First-principles data

PBEsol run on AgCuV2O4 [P-6m2] finished: C13 = 19.78 GPa, C33 = 112.7 GPa, C44 = 20.94 GPa, largest local magnetic moment (spin contribution) = 0.330 μ_B, Poisson's ratio νH in the Hill approximation = 0.264, isotropic aggregate VP = 4.659 km/s
PBEsol run on Pb2AlNbO6 [P4/mmm] finished: C13 = 118.8 GPa, C33 = 293.5 GPa, C44 = 106.1 GPa, Poisson's ratio νH in the Hill approximation = 0.262, isotropic aggregate VP = 6.146 km/s, transverse elastic wave velocity in the polycrystal = 3.490 km/s